{"formula": "UMnPb2O6", "sg": "C2/m, monoclinic", "xc": "r²SCAN+U", "absolute local spin moment on Mn including SOC [μB]": 4.22, "absolute local spin moment on U including SOC [μB]": 0.15, "net spin moment with SOC [μB per formula unit]": 4.98}